Relaxed structures from a DFT study of the reaction C2H5* + H* → C2H6(g) (recombinative desorption) at two bonded surface atoms (Al-C2H5 and Sb-H) on otherwise clean AlSb(110)

They can include metastable forms and reference structures, such as a clean host or a free molecule. Learned potentials proposed many of the starting structures, and made any amorphous part.

A slab (Al30C2H18Sb30), relaxed in r2SCAN+rVV10 with the first 24 atoms held:
80
Lattice="13.0637 0 0 0 12.3166 0 0 0 27.5" pbc="T T F"
H 2.177 3.626 6
H 6.532 3.626 6
H 10.886 3.626 6
H 2.177 9.784 6
H 6.532 9.784 6
H 10.886 9.784 6
H 0 0.912 6.114
H 4.355 0.912 6.114
H 8.709 0.912 6.114
H 0 7.071 6.114
H 4.355 7.071 6.114
H 8.709 7.071 6.114
Al 0 0 7.404
Al 4.355 0 7.404
Al 8.709 0 7.404
Sb 2.177 4.619 7.404
Sb 6.532 4.619 7.404
Sb 10.886 4.619 7.404
Al 0 6.158 7.404
Al 4.355 6.158 7.404
Al 8.709 6.158 7.404
Sb 2.177 10.777 7.404
Sb 6.532 10.777 7.404
Sb 10.886 10.777 7.404
Al 2.178 2.992 9.53
Al 6.53 3.005 9.55
Al 6.53 9.158 9.546
Al 10.881 9.16 9.545
Sb 4.356 1.459 9.609
Sb 8.706 1.468 9.602
Sb 13.062 1.459 9.61
Al 10.885 3.001 9.55
Sb 0.001 7.631 9.6
Sb 4.357 7.615 9.617
Sb 8.708 7.62 9.609
Al 2.186 9.161 9.551
Sb 2.183 4.543 11.708
Al 13.056 6.074 11.742
Sb 6.531 4.523 11.756
Sb 10.881 4.527 11.759
Al 4.37 6.085 11.787
Al 8.701 6.079 11.767
Sb 2.18 10.666 11.772
Sb 6.539 10.67 11.758
Sb 10.872 10.68 11.751
Al 4.362 12.216 11.754
Al 8.703 12.239 11.751
Al 13.061 12.212 11.752
Sb 4.392 1.48 13.919
Sb 8.698 1.503 13.911
Sb 13.051 1.479 13.916
Al 2.191 2.965 13.86
Sb 13.057 7.678 13.89
Al 10.881 3.042 14.006
Al 6.538 3.089 14.033
Sb 4.367 7.574 13.982
Sb 8.692 7.625 13.952
Al 2.232 9.173 14.028
Al 6.5 9.179 14.006
Al 10.857 9.199 14.001
Al 8.656 5.583 15.635
Al 12.874 5.686 15.575
Al 0 11.751 15.571
Al 4.36 11.756 15.582
Al 8.709 11.78 15.568
Sb 2.226 4.648 15.952
Al 4.564 6.113 16.235
Sb 6.524 4.292 16.398
Sb 10.84 4.292 16.398
Sb 2.176 10.497 16.366
Sb 6.543 10.497 16.352
Sb 10.88 10.494 16.352
H 1.978 3.544 17.224
H 3.421 7.752 17.793
C 4.335 7.155 17.889
H 5.155 7.881 17.95
H 3.475 5.573 19.132
C 4.288 6.304 19.162
H 5.215 5.744 19.306
H 4.136 6.916 20.056
